Task: estimate the HSE06+D3(BJ) result for ordered W0.6Mo0.4S1.2Se0.8 (Cm).
Answer: calculated energy gap 1.5 eV